In3Ga2AlP6 (Cm, no. 8) was studied in r2SCAN meta-GGA, where its shortest Ga–X distance (X in the first shell) equals 2.353 Å and its first-shell Ga bond distance (max.) equals 2.432 Å.